Calculations on a (110)-oriented surface of Fe4GaHf5 (P4/mmm) (8.8 Å slab) with PBEsol yield a net magnetization of 0.08 μ_B/atom.
Calculations on a P dopant on a S site (P_S) (site 3 of 5) in a sheet of Mo3S5Te (on 1 of 15 sublattice sites) with HSE06 yield a theoretical largest gap near EF of 1.198 eV, a theoretical energy gap between occupied and unoccupied states of 0.721 eV, a cell spin magnetic moment of 1 μB and a maximum site-projected spin moment of 0.155 μB.
With r2SCAN, we obtain for a sheet of AsSeCl (C2/m) (2 layers) a harmonic mean of the directional hole effective masses of 0.732 m_0.
Calculations on a film, in (100) orientation, of GaNi4Pt4 (~8 Å thick, indexed on the ordered crystal's axes) with HSE06 yield an electronic density of states near the Fermi level (within about 0.2 eV) of 0.310 states/eV per atom, a spin polarization around the Fermi energy of -3.97 % and a maximum site-projected spin moment of 1.240 μB.
With r2SCAN, we obtain for neutral N at an interstitial site (N_i) in PdPt2Si4 (R-3m) (28-atom supercell) an electronic density of states near the Fermi level (within about 0.4 eV) of 0.306 states/eV per atom.
With r2SCAN, we obtain for the (11-20) surface of Ni2AuSn2 (P3m1) (4.3 Å film) a vacuum work function of 4.58 eV.
With r2SCAN, we obtain for a Ge dopant on an In site (Ge_In) (site 3 of 5) in As2Ga2In5Sb5 (Cm) (on 1 of 15 sublattice sites) an electronic density of states near the Fermi level (within about 0.4 eV) of 0.104 states/eV per atom.
Calculations on a (110)-oriented surface of NSeTi3 (Cmcm) (12.2 Å slab) with r2SCAN yield an electronic density of states near the Fermi level (within about 0.2 eV) of 0.544 states/eV per atom.
Calculations on CsNaSbTl (R3m) with PET-MAD-S 1.6 (machine-learned potential) yield a volume per atom of 39.2 Å³ per atom.
Calculations on a (010)-oriented surface of CKNSe (P2_1/c) (3.7 Å slab) with HSE06 yield an EA of 1.39 eV.
Calculations on the neutral C vacancy (Vac_C) (next to 6 Ti) in C2P2Ti3V (P3m1) (32-atom supercell, elemental reference states) with PET-MAD-S 1.6 (machine-learned potential) yield an energy of formation of 2.82 eV.
Calculations on LiNaTe (P4/nmm) with r2SCAN+rVV10 yield a harmonic mean of the directional hole effective masses of 0.521 m_0.